First-principles data

## dried amorphous SiO$_2$ surface exposing strained Si sites (free OH density 1.4 nm⁻²), reaction PH3 → PH2* + H* (opening one of the surface's Si-O bonds), 1.45 nm² periodic slab, gas held at 10 Pa
transition-state theory on optB88-vdW//r2SCAN+rVV10 results
remark: r2SCAN+rVV10 missed its lab check on sticking probabilities; one patch of a glass that a learned potential made; the product can fall back, so it assumes a further step that takes 1 s; the slab has a lower form; with estimated vibrations
log10 of the net rate per site in s⁻¹ at 150 °C, for this reaction in the absence of competing ones: -5.0
log10 of the net rate per site in s⁻¹ at 250 °C, for this reaction in the absence of competing ones: -5.1
log10 of the net rate per site in s⁻¹ at 350 °C, for this reaction in the absence of competing ones: -6.0
log10 of the net rate per site in s⁻¹ at 450 °C, for this reaction in the absence of competing ones: -6.7

## wurtzite gallium nitride, Si at the Ga position, q = +1, C3v
RPBE at r2SCAN's lattice results
average distance between the defect Si atom and 4 neighboring N atoms: 1.782 Å

## unsupported 8-cation-layer (011) slab cleaved from ferroelectric o-Hf$_{0.5}$Zr$_{0.5}$O$_2$ (Pca21), each surface loses 1 O per 37 Å² cell and gains 2 F per atom lost, polar direction c, Hf and Zr ordered in alternate layers, face polarities refer to the film as cut
r2SCAN on r2SCAN+rVV10 geometries results
remark: not checked against measurements
energy of the parent bulk crystal relative to the bulk monoclinic (P21/c) phase: 54.6 meV per cation

## a-InGaZnO$_4$ (cooling rate 3 K/ps), O atom (neighbours Ga at 1.86 Å (which has 4 O), Ga at 1.91 Å (5 O), Zn at 2.00 Å (4 O)), pristine, quenched model 3, 1 eV broadening, energies calibrated against the measured ZnO peak
r2SCAN with half a core hole results
remark: such values missed their lab check; a learned potential made the glass
O K-edge absorption onset at a cross section of 0.25 Mb: 532.48 eV
O K-edge XAS intensity-weighted average energy (IWAE, 528–548 eV): 539.01 eV
oxygen K-edge absorption peak energy (1st of 3 peaks): 535.2 eV
absorption peak position E$_{peak}$ at the O K edge (peak 2 of 3): 538.5 eV
energy of the 3rd of 3 peaks in the O K-edge XAS spectrum: 540.4 eV

## the reaction N(CH3)2* → CH3NCH2* + H* on Cu(111)
rev-vdW-DF2 results
remark: this method missed its lab check
barrier height from the adsorbed reactant to the transition state: 1.01 eV

## bare NiAl(110), surface Al atom (bonded to 6 Ni and 4 Al, and to Br of the adsorbate; 0.1 Å above the adsorbate-free surface's top heavy atom; one of 2 alike) beside reacted SiBr4 (split into Br3Si (on Al and Ni) and Br (on Al and Ni)), coverage 1.08 per nm²
r2SCAN+rVV10 results
remark: other products may be lower
d$_{min}$(Al–Ni): 2.45 Å
maximum Al–Ni bond length: 2.58 Å
minimum Al–Al bond length: 2.88 Å
largest bond length d(Al–Al): 2.97 Å
length of the Al-Br bond to the adsorbed species: 2.80 Å

## ZnO:Mg (58.3 cat%), layered hexagonal structure with the layers fixed flat, zero stress, one Mg$_{28}$Zn$_{20}$O$_{48}$ special quasirandom structure (SQS)
DFT-LDA results
remark: not checked against measurements
unit-cell dimension a: 3.428 Å
lattice constant c: 4.225 Å

## an isolated pair of neutral O and Na atoms, lowest electronic state found, positive if the Na end is positive
scalar-relativistic r2SCAN results
dipole moment at R = 1.3 Å: 5.70 D
dipole moment at R = 1.4 Å: 5.96 D
dipole moment at R = 1.5 Å: 6.23 D
dipole moment at R = 1.6 Å: 6.54 D